Calculated properties

HSE06 gives Na at an interstitial site (Na$_{i}$) in tetragonal Al$_{2}$SbAs (P-4m2) (atomically ordered alloy) a distance from the Na atom to its nearest neighbour, Al (charge +1) of 2.77 Å.